DFT results

Within transition-state theory on rev-vdW-DF2//r²SCAN+rVV10 (no better than guessing on published processes), the initial uptake of MoO2Br2 after the inhibitor aniline (100 Pa; a layer with a one-molecule gap in each cell wherever it stays) on bare Mo(110) surface versus an amorphous Si3N4 surface with 4.3 NH2 per nm² and 4.3 NH per nm² (precursor at 10 Pa) (remark: this method missed its lab check on sticking probabilities; first steps on ideal surfaces, not a film's selectivity; one patch of a glass that a learned potential made; the slab has a lower form; this approach missed its lab check on selectivity; uptake on Mo(110) may be too high) is found to have a decadic logarithm of the uptake rate ratio r(Mo(110))/r(Si3N4) at 250 °C of 0.0, a decadic logarithm of the uptake rate ratio r(Mo(110))/r(Si3N4) at 400 °C of 0.1 and a decadic logarithm of the uptake rate ratio r(Mo(110))/r(Si3N4) at 550 °C of 0.3.